Simulation summary

Compound	Symmetry	Functional	Remark	Debye temperature from elastic constants [K]	experiment
Ga4PAs2Sb	Pm	DFT (PBE)	doubtful	312.3	-
ZnSnSSe	P3m1	DFT-LDA	-	229.4	-
HfNiSi	No. 216	DFT (PBEsol)	-	419.4	-
Ta2S5	Pmmn	DFT (PBEsol)	-	164.6	-
Ga4Al3As7	R3m	PET-MAD-S 1.6 (machine-learned potential)	-	343.9	-
ordered Al0.25Ga0.75Sb0.75As0.25	No. 8	MACE-MPA-0 (machine-learned potential)	-	251.0	-
In3Ga5N8	Pm	MACE-MPA-0 (machine-learned potential)	-	471.1	-
Al3N2P	No. 44	PET-OMat-S (machine-learned potential)	-	743.5	-
CdSnAs2	No. 115	MACE-MPA-0 (machine-learned potential)	-	165.4	CdSnAs2 (I-42d): Debye temperature = 234 K (from data near 4 K, thermal conductivity)
CaMnSe2	No. 141	DFT (PBE)	-	299.6	-
CaZnO2	No. 115	DFT (PBE)	-	357.6	-
AlGaS3	R32	DFT (PBEsol)	-	444.4	-
ZnGeCS	Pmm2	DFT (PBEsol)	-	470.2	-
hcp Ru	No. 194	DFT (PBE)	-	554.0	Debye temperature = 580 K (A3)
PbCdSe2	R-3m	revPBE	-	190.2	-
ordered Rb0.5Li0.5H	No. 123	DFT (PBE)	-	298.8	-
PbCdSSe	No. 160	vdW-DF-C09	-	210.2	-
SnGe2Si2	Cm	SevenNet-0 (machine-learned potential)	-	248.7	-
Mg2BiSb3O12	Cmm2	DFT (PBEsol)	-	534.6	-
Co	No. 225	DFT (PBEsol)	-	529.1	Debye temperature = 410 K (cubic)
MgAl2HfO6	No. 123	r²SCAN+rVV10	-	723.6	-
CaCuO2	P4/mmm	DFT (PBE)	-	542.8	-
SrMgSe2	No. 166	DFT (PBEsol)	-	294.1	-
Ru2CoSn	No. 225	rev-vdW-DF2	-	345.2	-
LiTaO3	Cmcm	DFT (PBE)	-	276.1	LiTaO3 (R3c): Debye temperature = 452 K (diffraction, tantalum-rich crystal, X-ray Debye-Waller factor)
B2 RhAl	-	DFT (PBE)	-	472.7	-
Sn5C4Ge	Imm2	PET-OMat-S (machine-learned potential)	-	385.3	-
In4GaAsSb4	Cm	MACE-MPA-0 (machine-learned potential)	-	194.2	-
ordered In0.4Al0.6As0.2Sb0.8	No. 44	MACE-MPA-0 (machine-learned potential)	-	231.1	-
InAl2As3	No. 156	r2SCAN meta-GGA	-	336.0	-
wurtzite Si0.5Ge0.5	-	optB88-vdW	-	448.9	-
ordered GaP0.5As0.5	No. 156	DFT (PBEsol)	-	374.3	-